{"compound": "tetragonal YSb₂O₄Cl", "space_group": "P4/mmm", "method": "DFT (r2SCAN)", "C13 [GPa]": 34.56, "C33 [GPa]": 99.74, "C44 [GPa]": 26.05, "Poisson's ratio ν_H in the Hill approximation": 0.271, "speed of sound (longitudinal, polycrystalline) [km/s]": 5.056, "aggregate shear-wave velocity V_S [km/s]": 2.836}
{"compound": "monoclinic C₂CuN₂Se₂", "space_group": "C2/m", "method": "r2SCAN+D3(BJ)", "DOS near E_F (about ±0.4 eV) [states/eV per atom]": 0.208, "spin polarisation near the Fermi level [%]": -9.09, "largest atomic spin magnetic moment [μ_B]": 0.271}
{"compound": "tetragonal UFe₄Al₈", "space_group": "I4/mmm", "method": "DFT (PBEsol)", "cell volume per atom [Å3/atom]": 14.0}
{"compound": "rhombohedral In₄C₃", "space_group": "R-3m", "system": "+1.5% uniaxial strain along [11-20]", "method": "DFT (r2SCAN)", "DOS near E_F (about ±0.2 eV) [states/eV per atom]": 0.024, "strain energy per atom [meV/atom]": 1.786, "uniaxial normal stress (compression negative) [GPa]": 2.330}
{"compound": "orthorhombic VCr₂InB₄", "space_group": "Pmmm", "method": "DFT (PBEsol)", "cell volume per atom [Å3/atom]": 9.5}
{"compound": "CaZrPI", "space_group": "R3m", "method": "DFT (r2SCAN)", "ΔH_f [eV/atom]": -1.26}
{"compound": "tetragonal YBiTe", "space_group": "P4/nmm", "method": "r2SCANh", "cell volume per atom [Å3/atom]": 29.7}
{"compound": "trigonal HfTiVS₆", "space_group": "P312", "method": "PET-OMat-S (machine-learned potential)", "remark": "doubtful: it includes the strain energy of another functional's geometry", "ΔH_f [eV/atom]": -1.19}
{"compound": "tetragonal Ir₂NiSn", "space_group": "P4/mmm", "method": "SevenNet-0 (machine-learned potential)", "wavenumber of the lowest-lying optical phonon at the Brillouin zone centre (negative if imaginary) [cm-1]": 64.15}
{"compound": "orthorhombic SnGe₂SiO₈", "space_group": "Cmmm", "method": "LAK", "calculated min. direct gap [eV]": 3.001}
{"compound": "YLu2Au3", "space_group": "P4/mmm", "method": "DFT (r2SCAN)", "DOS near E_F (about ±0.2 eV) [states/eV per atom]": 0.482}
{"compound": "HfSi", "space_group": "P63/mmc", "method": "hybrid DFT (HSE06)", "DOS near E_F (about ±0.2 eV) [states/eV per atom]": 0.116}